With r2SCAN meta-GGA, we obtain for a dilute Cu solute in Co2Ir in Cm a dilute heat of solution of Cu of 0.27 eV, a solution enthalpy ΔH_sol of Cu at the solid solubility limit of 0.27 eV, a change in supercell volume due to one Cu atom of 1.2 Å3 and an excess of the dissolution enthalpy at saturation over its element-referenced value of 0.00 eV. Calculations on a dilute Cu solute in HfZr5N5 in C2/m with r2SCAN meta-GGA yield a dilute heat of solution of Cu of 2.07 eV, a solution enthalpy ΔH_sol of Cu at the solid solubility limit of 2.47 eV, a change in supercell volume due to one Cu atom of 12.5 Å3 and an excess of the dissolution enthalpy at saturation over its element-referenced value of 0.41 eV. Calculations on Cu in dilute solid solution in tetragonal Ru5Rh4 in I4/mmm with r2SCAN meta-GGA yield a dilute heat of solution of Cu of 0.51 eV, a solution enthalpy ΔH_sol of Cu at the solid solubility limit of 0.51 eV, a change in supercell volume due to one Cu atom of -0.9 Å3 and an excess of the dissolution enthalpy at saturation over its element-referenced value of 0.00 eV. With r2SCAN meta-GGA, we obtain for a dilute Cu solute in YZr5N4 in C2/m a dilute heat of solution of Cu of 1.97 eV, a solution enthalpy ΔH_sol of Cu at the solid solubility limit of 2.37 eV, a change in supercell volume due to one Cu atom of 11.6 Å3 and an excess of the dissolution enthalpy at saturation over its element-referenced value of 0.41 eV. Calculations on Cu in dilute solid solution in rhombohedral Al2Ti5N3 in R-3m with r2SCAN meta-GGA yield a dilute heat of solution of Cu of 0.56 eV, a solution enthalpy ΔH_sol of Cu at the solid solubility limit of 0.69 eV, a change in supercell volume due to one Cu atom of -0.9 Å3 and an excess of the dissolution enthalpy at saturation over its element-referenced value of 0.14 eV. With r2SCAN meta-GGA, we obtain for Cu in dilute solid solution in monoclinic Nb2Mo2C3 in C2/m a dilute heat of solution of Cu of 2.02 eV, a solution enthalpy ΔH_sol of Cu at the solid solubility limit of 2.02 eV, a change in supercell volume due to one Cu atom of -1.2 Å3 and an excess of the dissolution enthalpy at saturation over its element-referenced value of 0.00 eV. With r2SCAN meta-GGA, we obtain for Cu in dilute solid solution in cubic Ta3W5 in Im-3m a dilute heat of solution of Cu of 1.24 eV, a solution enthalpy ΔH_sol of Cu at the solid solubility limit of 1.24 eV, a change in supercell volume due to one Cu atom of -2.1 Å3 and an excess of the dissolution enthalpy at saturation over its element-referenced value of 0.00 eV. With r2SCAN meta-GGA, we obtain for Cu in dilute solid solution in tetragonal Ta5W3 in P4/mmm a dilute heat of solution of Cu of 0.38 eV, a solution enthalpy ΔH_sol of Cu at the solid solubility limit of 0.38 eV, a change in supercell volume due to one Cu atom of -3.0 Å3 and an excess of the dissolution enthalpy at saturation over its element-referenced value of 0.00 eV. Calculations on Cu in dilute solid solution in monoclinic Ru3Rh7 in C2/m with r2SCAN meta-GGA yield a dilute heat of solution of Cu of -0.16 eV, a solution enthalpy ΔH_sol of Cu at the solid solubility limit of -0.16 eV, a change in supercell volume due to one Cu atom of -1.4 Å3 and an excess of the dissolution enthalpy at saturation over its element-referenced value of 0.00 eV. With r2SCAN meta-GGA, we obtain for Cu in dilute solid solution in cubic RuRh3 in Pm-3m a dilute heat of solution of Cu of -0.32 eV, a solution enthalpy ΔH_sol of Cu at the solid solubility limit of -0.32 eV, a change in supercell volume due to one Cu atom of -1.2 Å3 and an excess of the dissolution enthalpy at saturation over its element-referenced value of 0.00 eV. With r2SCAN meta-GGA, we obtain for Cu in dilute solid solution in tetragonal Nb3B2 in P4/mbm a dilute heat of solution of Cu of 0.99 eV, a solution enthalpy ΔH_sol of Cu at the solid solubility limit of 1.02 eV, a change in supercell volume due to one Cu atom of 7.7 Å3 and an excess of the dissolution enthalpy at saturation over its element-referenced value of 0.03 eV. Calculations on Cu in dilute solid solution in β-ditantalum nitride with r2SCAN meta-GGA yield a dilute heat of solution of Cu of 2.14 eV, a solution enthalpy ΔH_sol of Cu at the solid solubility limit of 2.14 eV, a change in supercell volume due to one Cu atom of -1.5 Å3 and an excess of the dissolution enthalpy at saturation over its element-referenced value of 0.00 eV.